Crystal; Symmetry; Functional; Heat of formation [eV atom⁻¹]
ordered In0.6Al0.4P0.4As0.6; R3m, #160; MACE-MPA-0 (machine-learned potential); -0.3
Ti2C; P-31m, #162; optPBE-vdW; -0.6
CaIrGe2; R-3m, #166; OFR2; -0.5
HfMnAu4; C2/m, #12; r2SCAN meta-GGA; -0.5
TiOsP; P-62m, #189; r2SCAN meta-GGA; -0.9
SnGe5Pb2; Cmm2; PET-OMAD-S (machine-learned potential); 0.2
Hf3AgAu2Zn6; Immm; DFT (PBEsol); -0.2
Li2SrSnSe4; I-42m, #121; r2SCAN-L; -1.3